{"formula": "monoclinic hafnia", "case": "C_O–La_Hf pair, charge +2, spin 1/2, on the O site with 3 Hf at a mean 2.08 Å, about C1 symmetry, nucleus: O with 3 Hf at 2.05 to 2.21 Å and 1 La at 2.44 Å, 2.94 Å from the atom with the most spin", "xc": "DD-PBE0 on HSE06 geometries", "isotropic ¹⁷O hyperfine coupling a [MHz]": -8.04, "axial ¹⁷O hyperfine coupling b (A∥ = a + 2b) [MHz]": -3.25, "quadrupole coupling eQVzz/h of ¹⁷O [MHz]": 0.60, "net spin on the atom (in its Voronoi cell) [electrons]": 0.028}